Computed values

Ru4Zn2GaGe (P4/mmm) | LDA (VWN) | DOS near E_F (about ±0.4 eV): 1.005 states/eV per atom
Ba2GaBi5 (No. 107), lead substitutional on bismuth (12-fold site), 1 in 20 | DFT (PBEsol) (remark: doubtful) | DOS near E_F (about ±0.4 eV): 0.493 states/eV per atom
Sr6PdZn (No. 163), silver substitutional on palladium, 1 in 4 | DFT-LDA | DOS near E_F (about ±0.4 eV): 0.976 states/eV per atom
indium antimonide (InSb) (No. 63) | TASK | DOS near E_F (about ±0.4 eV): 0.335 states/eV per atom
Ba2CaBiO6 (No. 148) | OFR2 | DOS near E_F (about ±0.4 eV): 0.845 states/eV per atom
Ni6InPdSn3Sb (No. 25) | DFT (PBEsol) | DOS near E_F (about ±0.4 eV): 0.586 states/eV per atom | isotropic shear modulus μ (Hill approximation): 38.63 GPa | modulus of elasticity (Hill average): 105.8 GPa | maximum phonon frequency at Γ (simulation cell): 271.8 cm⁻¹ | energy of mixing ΔE_mix (reference states: Ni6In2Sn3Sb and Ni6Pd2Sn3Sb, both in space group Pmm2): -11.54 meV per atom | isotropic Poisson ratio (VRH): 0.370
Nb3GaC2 (No. 194), silicon substitutional on gallium, 1 in 8 | DFT (PBEsol) | DOS near E_F (about ±0.4 eV): 0.315 states/eV per atom
Ta6Nb2CN3 (No. 10), molybdenum substitutional on niobium, 1 in 4 | DFT (PBEsol) | DOS near E_F (about ±0.4 eV): 0.387 states/eV per atom